{"compound": "the gas-phase dissociative ionization e⁻ + Ti(SH) → Ti⁺ + SH + 2 e⁻", "method": "PBE0-D3(BJ)//ωB97X-D3(BJ)", "remark": "not checked against measurements", "0 K thermochemical limit for the reaction [eV]": 9.92}
{"compound": "gas-phase dissociative electron attachment e⁻ + ZrCl2(NEtMe) → ZrCl2 + NEtMe⁻", "method": "r²SCAN-D4//ωB97X-D3(BJ)", "remark": "not checked against measurements", "0 K thermochemical limit for the reaction [eV]": 3.44}
{"compound": "reaction SnOF(g) + e⁻ → SnF⁺(g) + O⁻(g) + e⁻", "method": "CCSD(T)//ωB97X-D3(BJ)", "remark": "not checked against measurements", "0 K thermochemical limit for the reaction [eV]": 9.25}
{"compound": "production of SiH3⁻ plus PH by dissociative attachment of a free electron to vapor-phase PH(SiH3)", "method": "CCSD(T)//ωB97X-D3(BJ)", "remark": "not checked against measurements", "0 K thermochemical limit for the reaction [eV]": 1.39}